zinc-blende InP (#216), point defect La_In, zero net charge
functional: PBEsol (partly with r2SCAN force constants) + T-matrix
remark: not checked against measurements; from a small supercell, whose images affect the defect strongly
resonant frequency of phonon–defect scattering: 1.1 THz

4H-SiC, point defect Y_Si, polytype 4H, cubic (k) Si lattice site, charge state q = -1
functional: HSE06 (partly with r2SCAN force constants) + T-matrix
remark: not checked against measurements; the defect's scattering is probably a little low; a weak resonance can come from the cell's size; from a small supercell, whose images affect the defect strongly
resonant frequency of phonon–defect scattering: 3.9 THz

cubic diamond (C), point defect W_C, charge state +1, 1 unpaired electron
functional: r2SCAN + T-matrix
remark: not checked against measurements; leaves out scattering by the defect's spin or reorientation; rough, as its electronic state depends on the k-points; the force constants are rough
resonant frequency of phonon–defect scattering: 3.7 THz

β-Si3N4 (P63/m), interstitial B, charge +1
functional: PBEsol (partly with r2SCAN force constants) + T-matrix
remark: not checked against measurements; the defect's scattering is probably a little low; a weak resonance can come from the cell's size; this method makes the pure crystal's conductivity far too high
resonant frequency of phonon–defect scattering: 4.2 THz